* H3O⁺-mediated Si–N hydrolysis in the SiN_x cluster model SiF3-NHSiH3 in aqueous acid, no extra explicit H2O, [etchant] = 1 M, associative mechanism: r2SCAN-D4/SMD//B3LYP-D4 (remark: this method missed its lab check; the change with temperature is unreliable; with so few waters the barrier may be far off; ωB97M-V's Si-N barriers are far below those from measured etch rates) log10 of the Eyring rate per bond in s⁻¹ (80 °C, 1 mol/L of etchant) -0.3, log10 of the Eyring rate per bond in s⁻¹ (160 °C, 1 mol/L of etchant) 2.3
* aqueous cleavage of the Zn-O bond of Zn(OH)(H2O)2-OZn(OH)(H2O)2 (a cluster model of an oxide of In, Ga, Zn or Sn, such as IGZO or ITO) by Cl⁻, 3 additional explicit water molecules, 1 M etchant, pathway in which the metal first binds the incoming group: PBE0-D3(BJ)/SMD//B3LYP-D4 (remark: this method missed its lab check; the change with temperature is unreliable; the metal has fewer neighbors than in many solids, so may react far more easily than its film; the metal may hold too few waters; ωB97M-V's barriers on metals are below measured ones; forms with a further bridge, which can be much lower, were left out) log10 of the Eyring rate per bond in s⁻¹ (80 °C, 1 mol/L of etchant) 5.6
* wet chemical oxidation of the Si-Si bond of SiH2(SiH3)-SiH3 (Si cluster model) with aqueous H2SO5, one-step oxidation mechanism, with 3 additional explicit waters, etchant as a preformed complex at 1 M: r2SCAN-D4/SMD//B3LYP-D4 (remark: this method missed its lab check; another saddle is lower in this method) log10 of the Eyring rate per bond in s⁻¹ (25 °C, 1 mol/L of preassociated etchant) -2.9
* aqueous cleavage of the Si-Si bond of SiH(OSiH3)(SiH3)-SiH3 (a cluster model of silicon's native oxide) by HF2⁻ with NH4⁺, with 3 extra water molecules treated explicitly, 1 mol L⁻¹ preassembled etchant, via an associative pathway: r2SCAN-D4/SMD//B3LYP-D4 (remark: this method missed its lab check; the change with temperature is unreliable; B3LYP-D4 and ωB97M-V disagree, so the saddle may be misplaced) log10 of the Eyring rate per bond in s⁻¹ (80 °C, 1 mol/L of preassociated etchant) -0.9
* water attack facilitated by NH3(aq) on the SiN_x model cluster Si(OH)2F-NHSiH3 with rupture of the Si–N bond, 3 additional explicit water molecules, 1 M etchant, associative mechanism: r2SCAN-D4/SMD//B3LYP-D4 (remark: this method missed its lab check; the change with temperature is unreliable; ωB97M-V's Si-N barriers are far below those from measured etch rates) log10 of the Eyring rate per bond in s⁻¹ (80 °C, 1 mol/L of etchant) 6.5